First-principles data

formula & symmetry & system & method & remark & result \\
\hline
C10H6Te2 & P-1 & - & r2SCAN+D4+SOC & - & CBM effective mass 1.86 m0 \\
ordered Hf0.5Ti0.5VN & Pm & - & r2SCAN & doubtful: the cell's symmetry or starting geometry may have kept it from a lower structure & heat of formation -1.2 eV atom⁻¹ \\
ordered NiSCl0.5I0.5 & Pmm2 & - & rev-vdW-DF2 & - & average volume per atom 20 Å^3/atom \\
H2Ca2O3 & P-3m1 & +0.8% uniaxial strain parallel to [11-20] & HSE06 & - & computed bandgap energy 5.6 eV \\